Calculated properties

Task: estimate the PBEsol result for tetragonal BaCa2GaO4F (I4/mcm) (-1% biaxial strain in the (001) plane).
Answer: energy relative to the unstrained cell 2.099 meV/atom and mean in-plane stress, positive in tension -2.221 GPa

Task: estimate the HSE06 result for trigonal La2Au6Zn (P-3m1).
Answer: calculated band gap 0.00 eV

Q: What does PET-MAD-S 1.6 (machine-learned potential) give for trigonal AlB2NSb2 (P3m1)?
A: The elastic constant C44 is 59.48 GPa, the Poisson's ratio (Hill average) is 0.223, the longitudinal speed of sound in a polycrystal is 6.270 km/s, the transverse speed of sound in a polycrystal is 3.745 km/s and the elastic Debye temperature is 491.1 K.

Q: What does HSE06 give for rhombohedral La2InTe (R-3m)?
A: The elastic Debye temperature is 194.4 K.

Q: What does r2SCAN give for cubic Ba2RuFeO6 (Fm-3m) (+1.5% uniaxial strain along [111], other dimensions held)?
A: The net magnetic moment is 0.80 μB per atom.

Task: estimate the LDA result for orthorhombic MgHg2ZnSe4 (Ama2) (remark: doubtful: it includes the strain energy of another functional's geometry).
Answer: energy relative to the I-42m order 9.556 meV/atom

Task: estimate the TM result for SrSc2ZrO6 (P4/mmm).
Answer: volume 12.7 Å³ per atom

Task: estimate the LDA result for ScAgSi (P-62m).
Answer: density of states within about 0.2 eV of the Fermi level 0.211 states/eV per atom

Task: estimate the PBEsol result for trigonal Ba3CaCo2O8 (P-3m1) (remark: not the ground state; doubtful: the gap is so narrow that the bands may be inverted).
Answer: hole mass (harmonic mean over directions) 1.839 m_e

Q: What does PBEsol give for tetragonal La2MnZnAs2Se2 (P-4m2) (remark: not the ground state)?
A: The density is 6.896 g/cm³, the mean distance to the nearest neighbour is 2.765 Å, the lattice constant a is 4.146 Å, the lattice constant c is 9.891 Å and the mean distance from the Se site to its 4 nearest neighbours is 2.931 Å.

Task: estimate the PBEsol result for orthorhombic Ta2TiGe (Cmcm).
Answer: lowest optical phonon at the zone centre (negative if imaginary) 25.96 cm⁻¹

Task: estimate the AM05 result for orthorhombic LaMnGe (Pmmn) (spins 90° spiral).
Answer: volume 20.9 Å³ per atom

Task: estimate the LDA result for tetragonal Mn4Co2PbSi (P-4m2) (remark: doubtful: it includes the strain energy of another functional's geometry).
Answer: formation energy 0.07 eV per atom

Task: estimate the GFN1-xTB (tight binding) result for cubic Ge7C (P-43m) (+0.8% biaxial strain in the (111) plane).
Answer: density of states within about 0.2 eV of the Fermi level 0.094 states/eV per atom, energy relative to the unstrained cell 1.258 meV/atom and mean in-plane stress, positive in tension 1.176 GPa

Task: estimate the mBEEF result for tetragonal MgK2SiSe4 (I-42m).
Answer: mean electron effective mass 0.32 electron masses

Task: estimate the r2SCAN result for TaTiNb5Pd (Immm) (-2.4% uniaxial strain along [100]).
Answer: volume 17.3 Å³ per atom